Simulation summary

| compound | theory | remark | calculated optical band gap (G0W0-BSE) [eV] |
|---|---|---|---|
| jadeite-type NaAlGe2O6 | G0W0 with the Bethe-Salpeter equation (from r2SCAN) | estimated for the indirect exciton, with the direct one at 6.31 eV | 6.05 |